First-principles data

dried a-SiO2 slab with a free OH coverage of 1.4 nm⁻² and strained Si exposed at the surface, surface O atom (bonded to Si, and to C of the adsorbate; 0.1 Å above the adsorbate-free surface's top heavy atom) beside reacted CO2 (inserted into a surface Si-O bond), 0.69 nm⁻² coverage / PBEsol ΔSCF on r²SCAN+rVV10 geometries (remark: its lab check passed, but had no case like this; one small patch, and a learned potential made the glass; the surface is metastable, as it has a lower form; other products may be lower) / O 1s binding energy (referenced to the vacuum level of the adsorbate-free surface, calibrated to one measured line) 538.97 eV / O 1s relative binding energy (substrate line set to zero) 0.80 eV